Calculated properties

TlBaMg2VO12P2 [P-3, #147]; r2SCAN+rVV10; calculated Eg 2.60 eV
InAg3F6 [R-3, #148]; DD-RSH-CAM with spin-orbit coupling; calculated Eg 5.19 eV
rutile palladium difluoride; HSE06; calculated Eg 3.20 eV
Al2Te2Se [Imm2, #44]; HSE06; calculated Eg 2.71 eV
AcTlTe2 [R-3m, #166]; HSE06; calculated Eg 1.73 eV
Pd3Bi2S2 [I213]; HSE06 with spin-orbit coupling; calculated Eg 0.00 eV
β-HfNBr [R-3m]; DD-r2SCANH with spin-orbit coupling; calculated Eg 3.29 eV
CsRb2Cu3As2O8 [R-3m, #166]; HSE06; calculated Eg 3.46 eV
ZnBe3CuSc [P-6m2, #187]; r2SCAN; calculated Eg 0.00 eV
SnNaSi3P4 [C2/m, #12]; HSE06; calculated Eg 1.56 eV
AlAgSiTe4 [I-4, #82]; G0W0 with spin-orbit coupling; calculated Eg 1.85 eV
In2ZnSe2S2 [F-43m, #216]; r2SCAN; calculated Eg 1.17 eV